{"formula": "MgGe3O4", "sg": "I4mm", "xc": "r2SCAN+rVV10", "remark": "doubtful", "harmonic average of the effective mass of holes over crystal directions [m0]": 2.104}
{"formula": "NaLiSnO3", "sg": "C2", "xc": "DFT-r2SCAN", "remark": "doubtful", "harmonic average of the effective mass of holes over crystal directions [m0]": 2.778}
{"formula": "KAgAlGaS4", "sg": "I-4", "xc": "DFT-HSE06", "harmonic average of the effective mass of holes over crystal directions [m0]": 1.972, "Voigt–Reuss–Hill shear modulus [GPa]": 7.60, "Hill-averaged Young's modulus [GPa]": 21.72, "highest zone-center phonon frequency of the computed cell [1/cm]": 442.8, "enthalpy of mixing ΔH_mix from the I-42m end members KAgGa2S4 and KAgAl2S4 [meV per atom]": 0.594, "ν_H": 0.429}
{"formula": "tetragonal Pb3HfTi2O9", "sg": "P4mm, no. 99", "xc": "r2SCAN+rVV10", "remark": "doubtful: it relaxed to a cell whose proportions differ from the given one's by over 8%", "harmonic average of the effective mass of holes over crystal directions [m0]": 0.521}